Q: What does r²SCAN give for Mn3Li4K2S6 [Cmm2]?
A: The site magnetic moment (max.) is 4.08 μB, the μ_0M is 0.19 T and the energetic preference for ferromagnetism over the lowest-lying alternative ordering is -369 meV per magnetic atom.

Q: What does r2SCAN+D4 give for PCl17 [R3]?
A: The calculated density is 2.13 g/cm3 and the E_hull (compound itself excluded from the hull) is -9 meV per atom.

Q: What does r²SCAN give for BiNiMn [P4/nmm]?
A: The formation energy is 0.0 eV per atom.

Q: What does r²SCAN give for Zn5Ca4Li3 [Pm]?
A: The calculated density is 3.13 g/cm3, the E_coh is 1.89 eV per atom and the DOS(E_F) is 0.541 per eV per atom.

Q: What does r²SCAN give for tricobalt phosphide (Co3P) [Pnma]?
A: The site magnetic moment (max.) is 1.38 μB, the μ_0M is 0.95 T, the unsigned degree of spin polarisation at E_F is 31 % and the energetic preference for ferromagnetism over the lowest-lying alternative ordering is 29 meV per magnetic atom.

Task: estimate the r²SCAN result for La2NpO6 [C2/m].
Answer: calculated energy gap 0.6 eV

Q: What does r²SCAN give for Ir2CsAs2 [I4/mmm]?
A: The magnetization M is 0.0 μ_B/atom.

Q: What does r²SCAN give for the (0001) Cd2Pd3Zr surface [P-3m1] (alternate slab termination)?
A: The surface energy per unit area is 1.1 J m-2.

Task: estimate the r2SCAN+U result for Mn3O4 [Cmmm].
Answer: calculated density 4.65 g/cm3 and E_hull (compound itself excluded from the hull) 111 meV per atom
In the lab, Mn3O4 (hausmannite, I41/amd) shows a density of 4.84 g/cm³ (given as specific gravity).

Task: estimate the r2SCAN+rVV10 result for HgLu2Te4 [P-3m1].
Answer: shear elastic modulus 10 GPa and elastic modulus (E) 28 GPa

Task: estimate the r2SCAN+rVV10 result for Tl2OHCl [P21/m].
Answer: magnetization M 0.0 μ_B/atom

Task: estimate the r²SCAN result for potassium tetrachloroborate (KBCl4) [I-42m].
Answer: shear elastic modulus 3 GPa and elastic modulus (E) 8 GPa

Task: estimate the PBE result for silica (SiO2) [Pm].
Answer: formation energy -2.7 eV per atom
Experiment gives SiO2 (alpha quartz, P3121) a formation enthalpy of -910.7 kJ/mol (single crystal, 298.15 K).

Q: What does PBE0 give for magnesium metaborate (MgB2O4) [C2/c]?
A: The E_g^PBE0 is 7.80 eV.

Task: estimate the r²SCAN result for InCu2Ca2 [P4/mbm].
Answer: magnetization M 0.0 μ_B/atom

Q: What does r²SCAN give for Sn3La3Ge2 [Cmcm]?
A: The volume per atom is 27 A^3/atom.